First-principles data

| Formula | Symmetry | System | Functional | Remark | Result |
|---|---|---|---|---|---|
| cubic trinickel silicide (Ni3Si) | Pm-3m | Sc diffusing by the vacancy mechanism, starting from Sc on Ni's site and a vacancy of Ni, whose lowest pair has Sc moved to Si's site, rich limits set by the pure elements or spontaneous vacancies, ignoring other compounds | r²SCAN | this method missed its lab check; an upper bound; diffusion in real samples may be far faster | activation energy of diffusion with equilibrium vacancies, Ni-rich 2.40 eV; activation energy of diffusion with equilibrium vacancies, Si-rich 1.82 eV |
| hexagonal AlCTi2 | P6_3/mmc | Ni diffusing by the vacancy mechanism, on Al's site, paired with a vacancy of Al | RPBE on r²SCAN geometries | the same calculation in r2SCAN missed its lab check; a lower path may be missing; diffusion in real samples may be far faster | activation energy for diffusion including the vacancy formation energy relative to bulk aluminum 3.44 eV |
| hexagonal zirconium (Zr) | P6_3/mmc | In diffusing by the vacancy mechanism, on Zr's site, paired with a vacancy of Zr | optB86b-vdW on r²SCAN geometries | the same calculation in r2SCAN missed its lab check on differences between solutes | activation energy of diffusion with equilibrium vacancies 2.88 eV; diffusion activation energy at constant vacancy concentration 0.71 eV |
| hexagonal pentatitanium trisilicide (Ti5Si3) | P6_3/mcm | Sb diffusing by the vacancy mechanism, starting from Sb on Ti's site and a vacancy of Ti, whose lowest pair has Sb moved to Si's site, rich limits set by the pure elements or spontaneous vacancies, ignoring other compounds | optB86b-vdW on r²SCAN geometries | the same calculation in r2SCAN missed its lab check; an upper bound; diffusion in real samples may be far faster | activation energy of diffusion with equilibrium vacancies, Ti-rich 4.73 eV; activation energy of diffusion with equilibrium vacancies, Si-rich 3.49 eV |
| cubic hafnium monocarbide (HfC) | Fm-3m | Pt diffusing by the vacancy mechanism, on Hf's site, paired with a vacancy of Hf, rich limits set by the pure elements or spontaneous vacancies, ignoring other compounds | RPBE on r²SCAN geometries | the same calculation in r2SCAN missed its lab check; an upper bound; diffusion in real samples may be far faster | activation energy of diffusion with equilibrium vacancies, Hf-rich 10.99 eV; activation energy of diffusion with equilibrium vacancies, C-rich 9.87 eV |
| orthorhombic titanium disilicide (TiSi2) | Cmcm | Ca diffusing by the vacancy mechanism, on Si's site, paired with a vacancy of Si, axes a < c < b, rich limits set by the pure elements or spontaneous vacancies, ignoring other compounds | optB86b-vdW on r²SCAN geometries | the same calculation in r2SCAN missed its lab check; diffusion in real samples may be far faster | activation energy of diffusion with equilibrium vacancies, Ti-rich 0.37 eV; activation energy of diffusion with equilibrium vacancies, Si-rich 1.22 eV |
| trigonal Al3Ni2 | P-3m1 | Cu diffusing by the vacancy mechanism, on Ni's site, paired with a vacancy of Ni, rich limits set by the pure elements or spontaneous vacancies, ignoring other compounds | r²SCAN | this method missed its lab check; diffusion in real samples may be far faster | activation energy of diffusion with equilibrium vacancies, Ni-rich 4.92 eV; activation energy of diffusion with equilibrium vacancies, Al-rich 3.32 eV |
| orthorhombic iridium monosilicide (IrSi) | Pnma | Ru diffusing by the vacancy mechanism, on Ir's site, paired with a vacancy of Ir, axes b < a < c, rich limits set by the pure elements or spontaneous vacancies, ignoring other compounds | RPBE on r²SCAN geometries | the same calculation in r2SCAN missed its lab check; an upper bound; diffusion in real samples may be far faster | activation energy of diffusion with equilibrium vacancies, Ir-rich 4.21 eV; activation energy of diffusion with equilibrium vacancies, Si-rich 2.88 eV |
| cubic rhodium aluminide (RhAl) | Pm-3m | Ru diffusing by the vacancy mechanism, starting from Ru on Al's site and a vacancy of Al, whose lowest pair has Ru moved to Rh's site, rich limits set by the pure elements or spontaneous vacancies, ignoring other compounds | PBEsol on r²SCAN geometries | the same calculation in r2SCAN missed its lab check; an upper bound; diffusion in real samples may be far faster | activation energy of diffusion with equilibrium vacancies, Rh-rich 2.10 eV; activation energy of diffusion with equilibrium vacancies, Al-rich 4.03 eV |
| cubic AlMo3 | Pm-3n | Pd diffusing by the vacancy mechanism, on Mo's site, paired with a vacancy of Mo, rich limits set by the pure elements or spontaneous vacancies, ignoring other compounds | PBEsol on r²SCAN geometries | the same calculation in r2SCAN missed its lab check; an upper bound; diffusion in real samples may be far faster | activation energy of diffusion with equilibrium vacancies, Mo-rich 5.77 eV; activation energy of diffusion with equilibrium vacancies, Al-rich 5.45 eV |
| hexagonal titanium silicocarbide (Ti3SiC2) | P6_3/mmc | Mo diffusing by the vacancy mechanism, on Si's site, paired with a vacancy of Si | PBEsol on r²SCAN geometries | the same calculation in r2SCAN missed its lab check; diffusion in real samples may be far faster | activation energy for diffusion including the vacancy formation energy relative to bulk silicon 3.34 eV |
| Al | Fm-3m | Si migration by the vacancy mechanism, on Al's site, paired with a vacancy of Al | RPBE on r²SCAN geometries | the same calculation in r2SCAN missed its lab check on differences between solutes | activation energy of diffusion with equilibrium vacancies 1.03 eV; diffusion activation energy at constant vacancy concentration 0.49 eV |
| hexagonal palladium silicide (Pd2Si) | P-62m | Zn diffusing by the vacancy mechanism, on Pd's site, paired with a vacancy of Pd, rich limits set by the pure elements or spontaneous vacancies, ignoring other compounds | r²SCAN | this method missed its lab check; diffusion in real samples may be far faster | activation energy of diffusion with equilibrium vacancies, Pd-rich 2.58 eV; activation energy of diffusion with equilibrium vacancies, Si-rich 1.54 eV |
| cubic AlOs | Pm-3m | Ta diffusing by the vacancy mechanism, starting from Ta on Os's site and a vacancy of Os, whose lowest pair has Ta moved to Al's site, rich limits set by the pure elements or spontaneous vacancies, ignoring other compounds | r²SCAN | this method missed its lab check; an upper bound; diffusion in real samples may be far faster | activation energy of diffusion with equilibrium vacancies, Os-rich 4.02 eV; activation energy of diffusion with equilibrium vacancies, Al-rich 3.14 eV |
| hexagonal AlCTa2 | P6_3/mmc | Au diffusing by the vacancy mechanism, on Al's site, paired with a vacancy of Al | r²SCAN | this method missed its lab check; diffusion in real samples may be far faster | activation energy for diffusion including the vacancy formation energy relative to bulk aluminum 3.69 eV |
| orthorhombic dinickel silicide (Ni2Si) | Pnma | Li diffusing by the vacancy mechanism, on Ni's site, paired with a vacancy of Ni, axes b < a < c, rich limits set by the pure elements or spontaneous vacancies, ignoring other compounds | RPBE on r²SCAN geometries | the same calculation in r2SCAN missed its lab check; diffusion in real samples may be far faster | activation energy of diffusion with equilibrium vacancies, Ni-rich 2.24 eV; activation energy of diffusion with equilibrium vacancies, Si-rich 1.47 eV |